Within MACE-MPA-0 (machine-learned potential), trigonal Rb2LiCrH6 in P-3m1, #164 is found to have a bulk elastic modulus of 17 GPa.

Within MACE-MPA-0 (machine-learned potential), tetragonal Hf2IrGe2 in P4/mbm, #127 is found to have a bulk elastic modulus of 168 GPa.

monoclinic selenium (Se) in P21, #4 was studied in PET-OMAD-S+D3(BJ) (machine-learned potential) (remark: doubtful), where its bulk elastic modulus equals 32 GPa. As measured, Se (hexagonal, P3121) has a bulk modulus of 9.1 GPa (298 K).

Within PET-MAD-S 1.6 (machine-learned potential), monoclinic Na2MgZrSeS3 in Pm, #6 is found to have a bulk elastic modulus of 50 GPa.

Within PET-OMat-S (machine-learned potential), cubic potassium hexachlorostannate is found to have a bulk elastic modulus of 11 GPa. Experiment gives it a bulk modulus of 14.3 GPa.

Within PET-OMat-S (machine-learned potential), hexagonal Ta2VN3 in P-6, #174 is found to have a bulk elastic modulus of 281 GPa.

Within r²SCAN, monoclinic Ba2LaBiO6 in C2/m, #12 is found to have a bulk elastic modulus of 115 GPa.

Within MACE-MPA-0 (machine-learned potential), hexagonal PdNiSn in P-62m, #189 is found to have a bulk elastic modulus of 140 GPa.